1. Cu [Fm-3m], cleavage through a sheet of In on Cu sites in the (111) plane, 6.03 In per nm² or 1 per 3 primitive cells of the plane, neutral cell, cut between atomic planes 2.06 Å apart: RPBE on rescaled r2SCAN geometries (remark: the same calculation in r2SCAN missed its lab check) change in relaxed ideal work of fracture per In atom (energy at the new surface minus that in the bulk, negative if embrittling) -1.02 eV, relative change in relaxed work of separation with respect to the pure crystal -42.0 %